Calculated properties

[r2SCAN meta-GGA] As replacing In near the interface of HfO2 on In-terminated InAs(001), 6.7 Å into the InAs from interface 2, the lower cation-terminated (001) face of InAs against HfO2, at a site bonded to 4 As, Fermi level at the VBM of InAs, against grey As and tetragonal In (remark: one site in one model; not checked against measurements): formation energy (charge +2) = 1.70 eV, formation energy (charge +1) = 1.76 eV, formation energy (charge 0) = 2.12 eV
[optB88-vdW//rev-vdW-DF2] IrCp(CO) adsorbed on Ir(100) (remark: the same calculation in rev-vdW-DF2 missed its lab check; an adsorbate's ring lies on the surface, and has nearly left its metal): formation energy (against Ir(s), CH4(g), H2O(g) and H2(g)) = 4.72 eV
[HISS] Si vacancy (V_Si) near the SiO2/4H-SiC(11-20) interface, 2.3 Å into the 4H-SiC from interface 1, at a site bonded to 4 C, Fermi level at the VBM of 4H-SiC, against Si (remark: one site in one model; the defect moves or rebonds away from this site; not checked against measurements): formation energy (charge -1) = 9.98 eV
[HSE06 hybrid DFT] interstitial C atom in the vicinity of the a-HfO2/a-In3GaZn2O8 interface, 0.9 Å into the amorphous In3GaZn2O8 from interface 2, bonded to 3 O at charge +4, bonded to 1 In + 2 O at charge +2, Fermi level at the VBM of amorphous In3GaZn2O8, against graphite (remark: one site in one model; not converged with the cell's size; not checked against measurements): formation energy (charge +2) = -2.21 eV
[RPBE//rev-vdW-DF2] Co(PF3)4 adsorbed on (100)-oriented, Co/Si-terminated CoSi after prior adsorption of 5.1 P atoms per nm², 1.56 nm² cell (remark: the same calculation in rev-vdW-DF2 missed its lab check on clean surfaces; the surface itself rearranges): formation energy (against Co(s), HF(g), PH3(g) and H2(g)) = -4.19 eV
[DD-PBE0] H_i in a-Sn-Zn-O (Sn:Zn = 1:1), mean over sites, Fermi level at the conduction band minimum, against ½H2 (remark: a learned potential made the glass; not checked against measurements): formation energy (charge +1) = -0.56 eV, formation energy (charge -1, counting only the hydride at -1) = 0.87 eV
[HSE06 hybrid DFT] O_i in amorphous InGaZnO4, at a site where it rests at charge 0 as a peroxide ion, with O bonded to Ga at 1.87 Å, Zn at 2.24 Å, and O bonded to Zn at 2.02 Å, Zn at 2.17 Å, In at 2.31 Å, Fermi level at the conduction band minimum, against ½O2 (remark: a learned potential made the glass; not checked against measurements, and a related check on crystals missed; a single hole may be bound too weakly; one site in one model): formation energy (charge -1) = 0.39 eV
[rev-vdW-DF2] Al(Me-amd)(C2H5) adsorbed on Al/Cu-terminated η2-CuAl(001) (axes b < c < a), Me-amd: N,N'-dimethylacetamidinate (remark: this method missed its lab check): formation energy (against Al(s), CH4(g), NH3(g) and H2(g)) = 2.64 eV
[HSE06 hybrid DFT] O_i near a-Al2O3 on β-Ga2O3(-201), 4.2 Å into the β-Ga2O3 from interface 1, bonded to 2 O at charge +2, bonded to 3 Ga at charge -2, Fermi level at the VBM of β-Ga2O3, against O2 molecules (remark: one site in one model; not converged with the cell's size; not checked against measurements): formation energy (charge -2) = 8.55 eV
[r2SCAN+rVV10//rev-vdW-DF2] SiH3 adsorbed at Ni/Si-terminated NiSi(111) with 1.9 nm⁻² of pre-adsorbed Me-amd, 1.54 nm² cell, Me-amd: N,N'-dimethylacetamidinate (remark: the same calculation in rev-vdW-DF2 missed its lab check on clean surfaces; the layer rearranges into a higher form than its reference, and a lower one may exist; the search may have missed a lower arrangement of the layer): formation energy (against SiH4(g) and H2(g)) = -0.63 eV
[r2SCAN+rVV10//rev-vdW-DF2] SiBr2CH3/Mo5Si3(110) (Si-terminated) (remark: the same calculation in rev-vdW-DF2 missed its lab check): formation energy (against CH4(g), SiH4(g), HBr(g) and H2(g)) = -2.62 eV
[r2SCAN+rVV10//rev-vdW-DF2] W(cyclo[CCHCHCHCHCH]) adsorbed on W(110) (remark: the same calculation in rev-vdW-DF2 missed its lab check; an adsorbate's ring lies on the surface, and has nearly left its metal): formation energy (against W(s), CH4(g) and H2(g)) = 5.98 eV
[HISS] interstitial H near the Si2N2O/Si(001) interface, 0.4 Å into the amorphous Si2N2O from interface 2, bonded to 1 N at charge +1, bonded to 1 N at charge -1, Fermi level at the VBM of Si, against H2 molecules (remark: one site in one model; not checked against measurements): formation energy (charge +1) = -1.46 eV
[HISS] interstitial H atom in the vicinity of the a-HfO2/a-Al2O3 interface, 1.9 Å into the amorphous Al2O3 from interface 1, bonded to 1 O at charge +1, bonded to 2 Al at charge -1, Fermi level at the VBM of amorphous HfO2, against H2 molecules (remark: one site in one model; not checked against measurements): formation energy (charge +1) = -4.07 eV
[HISS] an interstitial O2 molecule in amorphous In-Zn oxide (In:Zn = 1:1), at a site beside a void where it rests at charge 0 as a triplet O2 molecule, with O bonded to In at 2.58 Å, and O bonded to Zn at 2.19 Å, Fermi level at the conduction band minimum, against O2 gas (remark: a learned potential made the glass; not checked against measurements, and a related check on crystals missed; without dispersion; one site in one model): formation energy (charge -2) = -0.07 eV
[r2SCAN meta-GGA] Zn_Hf defect near the interface between amorphous HfO2 and the amorphous InGaZnO4 beneath it, 2.6 Å into the amorphous HfO2 from interface 2, at a site bonded to 6 O, Fermi level at the VBM of amorphous InGaZnO4, against hcp Zn and hcp Hf (remark: one site in one model; includes a wider rearrangement of the stack; not converged with the cell's size; not checked against measurements): formation energy (charge +1) = 8.40 eV
[r2SCAN meta-GGA] As on Si's site near the interface of SiO2 on Si0.75Ge0.25(001) strained to Si, 1.2 Å into the amorphous SiO2 from interface 1, at a site bonded to 4 O, Fermi level at the VBM of Si0.75Ge0.25, against grey As and Si (remark: one site in one model; includes a wider rearrangement of the stack; the defect moves or rebonds away from this site; not checked against measurements): formation energy (charge -1) = 5.66 eV
[optB88-vdW//rev-vdW-DF2] Al(N(CH3)2)(Me-amd) adsorbed on Al/Cu-terminated θ-CuAl2(101), Me-amd: N,N'-dimethylacetamidinate (remark: the same calculation in rev-vdW-DF2 missed its lab check): formation energy (against Al(s), CH4(g), NH3(g) and H2(g)) = 2.95 eV
[rev-vdW-DF2] OH adsorbed on Rh(111) precovered with 11.9 F per nm², 1.01 nm² cell (remark: this method missed its lab check on clean surfaces): formation energy (against H2O(g) and H2(g)) = 0.30 eV, change in adsorption energy from the clean surface (positive if weaker) = 0.32 eV
[HSE06 hybrid DFT] V_O in a-In-Ti-O (In:Ti = 5:1), mean over 4 sites with 3 In + 1 Ti around the O site, Fermi level at the conduction band minimum, against ½O2 (remark: a learned potential made the glass; not checked against measurements; single trapped electrons weren't searched, and may be lower in hybrids; some of its traps are shallow in r2SCAN, and may ionise in a larger cell): formation energy (charge 0) = 3.77 eV
[r2SCAN+rVV10//rev-vdW-DF2] Zr(CH3)F3 adsorbed on Al-terminated D023-ZrAl3(110) (remark: the same calculation in rev-vdW-DF2 missed its lab check): formation energy (against Zr(s), CH4(g), HF(g) and H2(g)) = -6.82 eV
[rev-vdW-DF2] RuCl adsorbed on Ru/Si-terminated CsCl-type RuSi(110) precovered with 14.4 Si per nm², 0.97 nm² cell (remark: this method missed its lab check on clean surfaces; an adsorbed state may be short-lived): formation energy (against Ru(s), HCl(g) and H2(g)) = -1.35 eV, change in adsorption energy from the clean surface (positive if weaker) = -1.63 eV
[RPBE//rev-vdW-DF2] SiHCl2 adsorbed on Si-terminated IrSi(011) (b < a < c) precovered with 19.1 Ir nm⁻², 1.57 nm² cell (remark: the same calculation in rev-vdW-DF2 missed its lab check on clean surfaces; an adsorbed state may be short-lived): formation energy (against HCl(g), SiH4(g) and H2(g)) = -2.50 eV
[r2SCAN+rVV10//rev-vdW-DF2] NH2NH on Ru(10-15) in the presence of preadsorbed EtCp (1.8 ligands/nm²), 1.69 nm² cell (remark: the same calculation in rev-vdW-DF2 missed its lab check on clean surfaces): formation energy (against NH3(g) and H2(g)) = 0.17 eV